Calculated properties

[r²SCAN with half a core hole] amorphous In-Ga-O with In:Ga = 3:1, O atom (of a hydroxyl; neighbours Ga at 2.00 Å (which has 6 O), In at 2.14 Å (6 O); H at 0.979 Å; 0.98 Å from the defect) at interstitial H (charge +1; as a hydroxyl; nearest metals Ga at 2.5 Å, In at 2.5 Å, Ga at 2.7 Å, In at 2.7 Å and Ga at 3.0 Å), 1 eV smearing, energy calibration from the experimental ZnO peak position (remark: such values missed their lab check; a learned potential made the glass; includes a lasting rearrangement of the glass): onset of the O K-edge absorption (where the cross-section reaches 0.25 Mb) = 532.98 eV, centroid of the O K-edge absorption (over 528 to 548 eV) = 539.94 eV, peak energy of the O K-edge absorption (the only peak) = 540.4 eV
[r²SCAN with a full core hole] amorphous phase of InGaZnO4 (3 K/ps quench), O atom (neighbours Zn at 1.87 Å (which has 4 O), Ga at 1.93 Å (5 O), In at 2.09 Å (5 O)), sample 5, generated by quenching, no defect introduced, smeared by 1 eV, energy axis anchored to the peak position measured for ZnO (remark: such values missed their lab check; a learned potential made the glass): onset of the O K-edge absorption (where the cross-section reaches 0.25 Mb) = 531.28 eV, centroid of the O K-edge absorption (over 528 to 548 eV) = 538.87 eV, peak energy of the O K-edge absorption (1st of 4 peaks) = 534.7 eV, peak energy of the O K-edge absorption (2nd of 4 peaks) = 539.7 eV, peak energy of the O K-edge absorption (3rd of 4 peaks) = 544.1 eV, peak energy of the O K-edge absorption (4th of 4 peaks) = 546.3 eV